Simulation summary

Sn$_{4}$Ge$_{2}$STe$_{5}$ (space group P3m1), neutral point defect Ge$_{\mathrm{Te}}$ (site 1 of 5), 36-atom cell, from the pure elements by PBEsol (remark: doubtful: the cells may differ in a second way, such as a distortion that only some of them made, so their differences needn't come from the stated change) → defect formation energy 1.1 eV
ordered Mg$_{2}$In$_{2.5}$Ga$_{0.5}$, thin (001)-oriented layer, about 14 Å thick (on the ordered crystal's own axes) by HSE06 → calculated band gap 0.0 eV
SnCoHf$_{2}$ (space group P2$_{1}$/m), (100) facet, 10.9 Å film by optB88-vdW → density of states within about 0.2 eV of the Fermi level 0.770 states/eV per atom
ZnCu$_{2}$SiSTe$_{3}$ (space group Cm), point defect Ga$_{\mathrm{Zn}}$, 1 in 4 by r2SCAN → lattice constant a 8.287 Å, lattice constant b 8.262 Å, lattice constant c 6.999 Å, mean distance from the doped site to its 4 nearest neighbours 2.694 Å, change in volume per atom 1.100 %
SrMgCu2Ga2 (space group C2/m), In substituting for Mg, 1 in 4 by PBEsol → substitution energy 0.5 eV
Al$_{2}$CuLiSe$_{4}$ (space group I$\bar{4}$2m), neutral point defect V$_{\mathrm{Li}}$, 32-atom cell by r2SCAN → mean outward shift of the defect site's first shell of neighbours -0.111 Å, largest shift of a host atom 0.111 Å
D024 TiPt3 (space group P63/mmc), (0001) surface, 4.5 Å film by vdW-DF3-opt1 (remark: doubtful: it includes the strain energy of another functional's geometry) → surface energy 2.1 J/m2
SnTe5 (space group P2/m) by PBEsol (remark: without LO-TO splitting) → top optical phonon 138 cm-1
Ni$_{5}$V$_{4}$ (space group I4/mmm) by HSE06 → density of states within about 0.4 eV of the Fermi level 0.733 states/eV per atom
Zn$_{5}$Mg$_{2}$STe$_{6}$ (space group R3m), neutral point defect V$_{\mathrm{Te}}$ (site 6 of 6), 42-atom cell, from the pure elements by optPBE-vdW (remark: doubtful: it includes the strain energy of another functional's geometry) → defect formation energy 2.8 eV
hexagonal lithium peroxide, point defect Zr$_{\mathrm{Li}}$ (site 2 of 2), 1 in 16 by MVS → net spin moment of the cell 3 μB, largest spin moment on one atom 0.399 μB
Cr$_{2}$Ag$_{2}$SiS$_{6}$ (space group C2/m) by PBEsol (remark: not the ground state; without LO-TO splitting) → top optical phonon 436 cm-1
strontium arsenide (space group P$\bar{3}$m1) by HSE06 → calculated widest gap near the Fermi level 1.140 eV, calculated gap between filled and empty levels 1.140 eV
Ba2SrTaO6 (space group C2/m), (010) surface, 12.1 Å film by HSE06 → calculated band gap 0.0 eV
Bi$_{2}$SmO$_{4}$Cl (space group P4/mmm), point defect S$_{\mathrm{Cl}}$, 1 in 4 by PET-OMat-S (machine-learned potential) → substitution energy 2.4 eV
ScHCl (space group R$\bar{3}$m), neutral point defect V$_{\mathrm{H}}$, 24-atom cell by r2SCAN+D3(BJ)-ATM → density of states within about 0.4 eV of the Fermi level 0.112 states/eV per atom
lanthanum fluorosulfide (space group Pnma), point defect Se$_{\mathrm{S}}$, 12.5% Se by PBEsol → lattice constant a 6.851 Å, lattice constant b 4.181 Å, lattice constant c 9.269 Å, mean distance from the doped site to its 11 nearest neighbours 3.273 Å, change in volume per atom 1.168 %
Nb$_{11}$Ta (space group Immm), (001) facet, 9.8 Å film by r2SCAN → calculated band gap 0.0 eV
Rh4Ni (space group I4/m), (100) surface, 8.8 Å film by HSEsol (remark: doubtful: it includes the strain energy of another functional's geometry) → surface energy 3.1 J/m2
CoFrF$_{3}$ (space group P6$_{3}$/mmc), point defect Fe$_{\mathrm{Co}}$, 1 in 6 by HSE06 (remark: doubtful) → calculated widest gap near the Fermi level 2.206 eV
barium oxide (space group P6$_{3}$/mmc), (10$\bar{1}$0) facet, 3.9 Å film by r2SCAN+D3(BJ)-ATM → calculated smallest direct gap 2.304 eV; vs measured: bulk BaO (NaCl type, Fm-3m): smallest direct gap = 3.98 eV (single crystal, 2 K, direct gap at X point)
Sc4Ru3Pd (space group P4/mmm), neutral Ru vacancy (site 1 of 3), 32-atom cell by r2SCAN → mean outward shift of the defect site's first shell of neighbours -0.009 Å, largest shift of a host atom 0.012 Å
BiI$_{2}$Br (space group P1) by PBEsol+D3 (remark: doubtful: it includes the strain energy of another functional's geometry) → energy of formation -0.9 eV/atom
ordered Sc$_{0.375}$Ga$_{0.375}$Al$_{0.25}$N (space group C2/m), point defect O$_{\mathrm{N}}$ (site 2 of 5), 1 in 24 by r2SCAN → lattice constant a 9.570 Å, lattice constant b 4.407 Å, lattice constant c 8.438 Å, mean distance from the doped site to its 6 nearest neighbours 2.227 Å, change in volume per atom 0.105 %